compound, symmetry, case, theory, remark, formation energy [eV/atom]
CrVB₂, Amm2, superlattice period 1 + 1, PET-OMat-S (machine-learned potential), -, -0.7
InFeCrY₂, Pmma, superlattice period 2 + 2, GGA-PBEsol, -, -0.1
InSH, Pm, -, MS0, doubtful: it includes the strain energy of another functional's geometry, -0.4
Zn₂Si, Fm3̄m, -, RPA@r2SCAN, doubtful: it includes the strain energy of another functional's geometry, 0.1
VZrTe₄, P3̄m1, superlattice period 2 + 2, rev-vdW-DF2, -, -0.6
FeVTa₂, P4/mmm, -, r²SCAN, doubtful, -0.1
ZrI₂Cl, Ama2, -, rev-vdW-DF2, -, -1.5
Ni₃Mo, P4/mmm, -, r²SCAN, doubtful, 0.1